Crystal & Symmetry & Case & Method & Remark & Result \\
\hline
gaseous Ru(cymene)(tmm) & - & cymene: p-cymene, tmm: trimethylenemethane & PBE0-D3(BJ) & - & shortest Ru-C distance (centre to ligand) 2.028 Å; longest Ru-C distance (centre to ligand) 2.224 Å; intrinsic atomic orbital charge on the central Ru 0.64 e; Bader charge on the central Ru 0.66 e \\
Mo5Si3 & I4/mcm & (100) surface, outer planes as cut: Mo2/Mo2/Si2/Mo2 at depths of 0.0/0.5/1.0/1.9 Å, axes: 9.7 × 9.7 × 4.9 Å & optB88-vdW//rev-vdW-DF2 & not checked against measurements & surface energy (at mid-range chemical potentials) 3.15 J/m2 \\
gaseous W(NtBu)2 & - & name: bis(tert-butylimido)tungsten & ωB97M-V//ωB97X-D3(BJ) & spin-contaminated & change in the cation's energy on relaxing from the neutral's geometry -0.06 eV; change in the anion's energy on relaxing from the neutral's geometry -0.18 eV \\
the reaction Ta(CH3)I4* + H* → TaI4* + CH4* on Al-terminated Al3Ta(110) & - & - & harmonic transition-state theory on RPBE//rev-vdW-DF2 & - & log10 of the forward rate constant in s⁻¹ (200 °C, per site at unit coverages) 5.8; log10 of the forward rate constant in s⁻¹ (300 °C, per site at unit coverages) 7.1; log10 of the forward rate constant in s⁻¹ (400 °C, per site at unit coverages) 8.1; log10 of the backward rate constant in s⁻¹ (300 °C, per site at unit coverages) -10.1 \\